DFT results

Q: What does r²SCAN give for Pt₂Ir₂GeSi₃ [#6] (+2% (001) biaxial strain, out-of-plane dimension fixed)?
A: The average distance from each atom to its closest neighbor is 2.420 Å, the d_min(Ir–first shell) is 2.398 Å and the maximum distance from Ir to its first-shell neighbors is 3.114 Å.

Q: What does PBE give for Ga3AsSb2 [Imm2]?
A: The average distance from each atom to its closest neighbor is 2.567 Å, the lattice constant a is 4.295 Å, the length of lattice vector b is 12.87 Å, the lattice parameter c is 6.052 Å and the mean bond length between the Ga site and its 4 nearest neighbours is 2.628 Å.

Task: estimate the PBE result for Pb₅STe₄ [#139] (+3.38% [001]/[100] shear strain).
Answer: average distance from each atom to its closest neighbor 3.150 Å, d_min(S–first shell) 2.979 Å and maximum distance from S to its first-shell neighbors 3.241 Å

Q: What does PBEsol give for a sheet of AlVS4?
A: The average distance from each atom to its closest neighbor is 2.343 Å, the separation of the outermost nuclei along the surface normal is 2.837 Å, the lattice constant a is 3.196 Å, the length of lattice vector b is 5.843 Å and the mean bond length between the S site and its 3 nearest neighbours is 2.360 Å.

Q: What does r²SCAN give for GaInAs₂ [#156] (+1.5% (112̄0) biaxial strain, out-of-plane dimension fixed)?
A: The average distance from each atom to its closest neighbor is 2.531 Å, the d_min(In–first shell) is 2.613 Å and the maximum distance from In to its first-shell neighbors is 2.682 Å.

Task: estimate the PBE result for GaInAg₂S₄ [#82] (+5.4% [001]/[100] shear strain).
Answer: average distance from each atom to its closest neighbor 2.399 Å, d_min(Ga–first shell) 2.309 Å and maximum distance from Ga to its first-shell neighbors 2.329 Å

Task: estimate the PBEsol result for a freestanding sheet of lead monoselenide (ε_biax = +2.4% in plane).
Answer: average distance from each atom to its closest neighbor 2.772 Å, separation of the outermost nuclei along the surface normal 2.834 Å, d_min(Pb–first shell) 2.772 Å and maximum distance from Pb to its first-shell neighbors 3.134 Å

Q: What does PBE give for SrPtIn2 [Cmcm] (+1.5% shear strain between [001] and [100])?
A: The average distance from each atom to its closest neighbor is 2.896 Å, the d_min(In–first shell) is 2.819 Å and the maximum distance from In to its first-shell neighbors is 3.648 Å.